Calculated properties

At the PBEsol level, Co3InN in Pm-3m shows a volume of 10.9 Å³/atom.
According to mTASK, La3Ge in No. 221 has a density of states within about 0.2 eV of the Fermi level of 1.005 states/eV per atom.
According to MS2, CaAg2In in P4/mmm has a volume of 21.8 Å³/atom.
At the optB88-vdW level, GaRh2CaSi in No. 107 (at a pressure of 15 GPa) shows a volume of 16.0 Å³/atom.
According to HSE06, SnHgCuAgS4 in No. 82 has a formation energy of -0.37 eV/atom.
At the HSE06 level, WTaHf in No. 74 shows a lowest optical phonon at the zone centre (negative if imaginary) of 107.5 cm⁻¹.
According to r²SCAN, GaAlW2S8 in No. 8 has a lowest optical phonon at the zone centre (negative if imaginary) of 84.28 cm⁻¹.
At the HSE06 level, CdPb6STe6 in No. 160 (-0.75% biaxial strain parallel to (0001)) shows a calculated band gap of 0.88 eV.